DFT results

When TlClO4 (space group Pnma) is calculated with DFT-r2SCAN, the bulk/shear modulus ratio is 3.38, the v_l is 2.40 km s⁻¹, the v_t is 1.11 km s⁻¹, the mean sound velocity v_m is 1.25 km s⁻¹, the Θ_D is 145 K and the minimum lattice thermal conductivity is 0.39 W m-1 K-1. When C20H20Cl2MnN4O2 (space group P-1) is calculated with r2SCAN+rVV10, the bulk/shear modulus ratio is 2.86, the v_l is 3.82 km s⁻¹, the v_t is 1.86 km s⁻¹, the mean sound velocity v_m is 2.09 km s⁻¹, the Θ_D is 292 K and the minimum lattice thermal conductivity is 0.92 W m-1 K-1. We ran DFT-r2SCAN on NiPtCu2 (space group C2/m) (remark: metallic, and in good metals electrons carry most of the heat) and found that its bulk/shear modulus ratio is 2.69, its v_l is 4.83 km s⁻¹, its v_t is 2.41 km s⁻¹, its mean sound velocity v_m is 2.70 km s⁻¹, its Θ_D is 349 K and its minimum lattice thermal conductivity is 1.0 W m-1 K-1. When Ba2Zn2SnGe (space group P-6m2) is calculated with DFT-r2SCAN (remark: metallic, and in good metals electrons carry most of the heat), the bulk/shear modulus ratio is 1.45, the v_l is 3.81 km s⁻¹, the v_t is 2.28 km s⁻¹, the mean sound velocity v_m is 2.53 km s⁻¹, the Θ_D is 243 K and the minimum lattice thermal conductivity is 0.49 W m-1 K-1.